With optB88-vdW, we obtain for CdGeAsP [P1] (remark: doubtful: it includes the strain energy of another functional's geometry) a ΔE_mix vs. Cm CdGeP2 and Cm CdGeAs2 of 3.361 meV per atom.